First-principles data

[DFT (PBEsol)] V5MnFe4 (P4/mmm), (101) surface, 11.1 Å film: density of states within about 0.2 eV of the Fermi energy = 1.179 states/eV per atom, spin polarisation of the electronic states near the Fermi level = 36.85 %
[hybrid DFT (HSE06)] WMo2Ge6 (010) (Immm, No. 71), t_film = 12.3 Å: density of states within about 0.2 eV of the Fermi energy = 0.302 states/eV per atom